Task: estimate the PET-OMat-S (machine-learned potential) result for the CoNiGe<sub>2</sub> (010) surface (Pmn2<sub>1</sub>, No. 31) (21.3 Å thin film).
Answer: γ<sub>surf</sub> 1.89 J/m2

Task: estimate the r²SCAN result for the PbZnS<sub>2</sub> (11-20) surface (R3m, No. 160) (3.9 Å thin film).
Answer: γ<sub>surf</sub> 0.29 J/m2